CeN [Fm-3m]
functional: PBE+D3
calculated E_gap: 0.00 eV
experimental value: band gap = 0 eV (a metal, no gap)